DFT results

The reaction [C2H3O2]* + Mo(CO)6 → [C2H3O2]Mo(CO)5* + CO at a full inhibitor layer of acetic acid (bound by AcOH + OH* → C2H3O2* + H2O; 3.4 per nm²) on amorphous SiO2 with 4.1 OH per nm² (1.45 nm² cell, gas at 10 Pa) was studied in transition-state theory on rev-vdW-DF2//r²SCAN+rVV10 (remark: not checked against measurements; from a constrained structure, not a true saddle; one patch of a glass that a learned potential made; the slab has a lower form; with estimated vibrations), where its activation energy for reaction out of the adsorbed state from the Arrhenius equation at 250 °C equals 1.38 eV, its log10 of the forward rate constant from the adsorbed state (s⁻¹) at 250 °C equals -0.8, its log10 of the reverse rate constant in s⁻¹ at 250 °C equals 6.7 and its log10 of the fraction of impinging molecules that react at 250 °C equals -13.0.